Simulation summary

crystal; space group; method; E_form [eV/atom]
La4GeAsN; Cmcm; r2SCAN+rVV10; -1.2
Sc4Ru2PdGa; R-3m; r2SCAN meta-GGA; -0.7
LuMnSe3Tl; Cmcm; r2SCAN+rVV10; -1.3
NbRuVW; F-43m; r2SCAN meta-GGA; -0.2
CuIn2NiRh4; P4/mmm; r2SCAN meta-GGA; -0.2
NiIr2S4; Fd-3m; r2SCAN meta-GGA; -0.5
BiGe3La2Pt4; P-4m2; r2SCAN meta-GGA; -0.9
Ag6In6Sr; Immm; r2SCAN meta-GGA; -0.2
Y2PtSn4; Amm2; r2SCAN meta-GGA; -0.7
GaIr2La2; C2/c; r2SCAN meta-GGA; -0.9
Ag4AuIn; Cmmm; r2SCAN meta-GGA; -0.1
LaNi5Si2; Immm; r2SCAN meta-GGA; -0.5
CeCl2Cs2S2; I4/mmm; r2SCAN+rVV10; -2.1
BaGa2InZn; Imm2; r2SCAN meta-GGA; -0.4
Mg2NRh6; Fm-3m; r2SCAN meta-GGA; -0.3
C16H15BrN2O2; Cc; r2SCAN+rVV10; -0.2
Pd6AlSb; P4/mmm; r2SCAN meta-GGA; -0.5
Ba8CuPd3; R-3m; r2SCAN+rVV10; -0.3
PaS4Sr2; Pbam; r2SCAN+rVV10; -2.2
La2MgZn3Ge4; P-4m2; r2SCAN meta-GGA; -0.5
Sc3SnZr; P21/m; r2SCAN meta-GGA; -0.4
Cs3S6Tb2U; C2/m; r2SCAN+rVV10; -2.0
Al3Mg3PtSi2; P-62m; r2SCAN meta-GGA; -0.4
In3Sc4; R-3; r2SCAN meta-GGA; -0.5